First-principles data

compound & system & theory & remark & energy of the initial state relative to the neutral passivated site alone and HCl in the gas [eV] & energy of the transition state relative to the neutral passivated site alone and HCl in the gas [eV] & reaction energy from separated reactants to separated products [eV] \\
\hline
near-interface Si dangling bond with three C back-bonds at nitrided SiO$_{2}$ on polar-face 4H-SiC & 0.7 Å into the 4H-SiC from interface 1, the Si face, (0001), of 4H-SiC against nitrided SiO2, total charge 0, reaction: Si-H + HCl → Si-Cl + H2 & r2SCAN & one path at one site in one model; not checked against measurements & 1.38 & 2.47 & -0.51 \\
Si dangling bond bonded to two O atoms and one Si atom near the interface between SiO$_{2}$ and Si(110) & 1.4 Å into the amorphous SiO2 from interface 1, total charge 0, reaction: Si-H + HCl → Si-Cl + H2 & RPBE & one path at one site in one model; not checked against measurements & 1.10 & 2.37 & 0.12 \\